Formula, Space group, Case, Functional, Remark, Result
V5Pd7 (100) surface, C2/m, film 12.2 angstroms in thickness, TM, -, work function 4.49 eV
LaRh2Zn5, Immm, "(010) surface, 7.5 Å film", PBEsol, -, density of states within about 0.2 eV of the Fermi level 0.463 states/eV per atom
ordered InTe0.5S0.5 (110) surface, Pmn2_1, film 12.5 angstroms in thickness, PBEsol, -, calculated smallest direct gap 1.188 eV
AlGaS2Se, Cm, -, HSE06, -, calculated band gap 2.06 eV
HfSnS4, C2/m, "Cl substituting for S (next to 2 Hf and 1 Sn), 1 in 24", r²SCAN+rVV10, -, substitution energy -1.14 eV
Fe3Co2Pt4, C2/m, -, PET-OMat-S (machine-learned potential), -, lowest optical phonon at the zone centre (negative if imaginary) 94.29 cm⁻¹
CoPd2, C2/m, "(001) surface, 17.8 Å film", HSE03, -, work function 4.60 eV
ScPdAuAg, I-4m2, -, PET-MAD-S 1.6 (machine-learned potential), doubtful: it relaxed to a cell whose proportions differ from the given one's by over 8%, lowest optical phonon at the zone centre (negative if imaginary) 102.3 cm⁻¹